First-principles data

diamond cubic Si (space group Fd-3m), Au on Si's site next to interstitial O, charge 0, Cs symmetry, atom: the defect's O, with 2 Si as neighbours by r²SCAN -> bond angle θ(Si-O-Si) 162 deg